Calculated properties

Compound, Symmetry, System, Theory, ΔE_f of the defect at midgap under optimal growth conditions for its formation [eV], Midgap interstitial formation energy E_form relative to the elemental phase [eV]
Ba3 Mo2 O9, R-3c, Fe_{i}, "the study of a defect (r²SCAN, against HSE06's band edges)", 1.05, 1.05